We ran r2SCAN+U on LuO3V perovskite (remark: without LO-TO splitting) and found that its ω_max(Γ) is 658 cm^-1.